When triclinic La₃Y₆In₉Bi₂Te₁₆ in P1 (dopants on mutually distant sites) is calculated with DFT (r2SCAN) (remark: doubtful), the pair interaction energy (negative = attractive) is 0.106 eV.
We ran AM05 on monoclinic MgZnSSe in Cm (remark: doubtful: it includes the strain energy of another functional's geometry) and found that its formation energy per atom is -1.0 eV per atom.
We ran DFT (LDA) on Cd incorporated on the In sublattice (site 2 of 4) in orthorhombic ordered In₀.₇₅Ga₀.₂₅As in Amm2 (1/12 substitution) (remark: doubtful: it includes the strain energy of another functional's geometry) and found that its ΔE_sub is 0.8 eV.
When the corundum-type Ga₂O₃(11-20) surface (5.0 Å thick film) is calculated with hybrid DFT (HSE06), the E_vac − E_VBM is 8.0 eV.
When the tetragonal Sc₅MnCu₄(110) surface in P4/mmm (4.5 Å thick film) is calculated with DFT (r2SCAN), the work function Φ is 3.5 eV.
We ran SevenNet-0 (machine-learned potential) on tetragonal SrAuN in P4/nmm and found that its volume is 19 A^3/atom.
We ran r2SCAN+rVV10 on a neutral missing Fe atom (site 1 of 3) in orthorhombic MnFe₄Pt₃Ni₄ in Pmmm (48-atom supercell, referenced to the pure elements) (remark: doubtful: it includes the strain energy of another functional's geometry) and found that its formation energy is 1.7 eV.
We ran PET-OMat-S (machine-learned potential) on the orthorhombic Ni₃Cu₂Al₅(100) surface in Cmmm (4.1 Å thick film) and found that its surface energy per unit area is 1.3 J/m^2.
We ran HSEsol on Fe5WSi4 in P4/mmm and found that its mean density of states in a window of roughly ±0.2 eV centred on EF is 0.195 states/eV per atom.
When the orthorhombic Sc₃Cu(010) surface in Immm (4.8 Å thick film) is calculated with HISS, the calculated band gap is 0.0 eV.
We ran r2SCAN+rVV10 on As incorporated on the P sublattice in monoclinic CrPS₄ in C2/m (1/6 substitution) and found that its lattice constant a is 10.95 Å, its b-axis length is 7.268 Å, its unit cell dimension c is 6.154 Å, its average of the 4 shortest interatomic distances from the doping site is 2.181 Å and its lattice volume change on a per-atom basis is 0.657 %.
We ran DFT (LDA) on Ge substituting for Al (site 2 of 2) in InAlSb2 in R3m (1 in 8) (remark: doubtful: it includes the strain energy of another functional's geometry) and found that its ΔE_sub is 1.1 eV.